Computed values

[PET-OMat-S (machine-learned potential)] BaMgAu2Ga (space group I-4m2): formation energy = -0.61 eV/atom
[r2SCAN+SOC] Al7P3Bi2Sb2 (space group R3m) (remark: doubtful: it includes the strain energy of another functional's geometry): formation energy = -0.28 eV/atom
[HSE06+D3] ZrS2Br2 (space group C2/m): computed band gap = 2.40 eV
[PET-OMAD-S (machine-learned potential)] NbPt3 (space group P4/mmm): elastic constant C44 = 96.74 GPa, Poisson's ratio (Hill average) = 0.340, longitudinal speed of sound in a polycrystal = 4.549 km/s, transverse speed of sound in a polycrystal = 2.241 km/s, elastic Debye temperature = 300.9 K
[HSEsol] MgCdMn4Te6 (space group P3m1) (remark: not the ground state): largest spin moment on one atom = 4.550 μB
[r2SCAN] K4CdAs2 (space group R-3m), at 6 GPa: computed smallest direct gap = 1.561 eV
[HSE06] CoPt3O6 (space group Cmmm), external pressure of 2 GPa (remark: not the ground state): computed band gap = 1.30 eV
[r2SCAN] In5As2P3 (space group R3m): formation energy = -0.37 eV/atom
[PBEsol] BaBi2O4 (space group Cmcm): electron effective mass = 0.61 m_e
[DD-r2SCANH] AgAlSSe (space group I212121): computed band gap = 3.19 eV
[MS2] CsScGeBr6 (space group P312): computed band gap = 3.10 eV
[HSE06] NaCd2InSe2S2 (space group Fmm2): computed band gap = 2.21 eV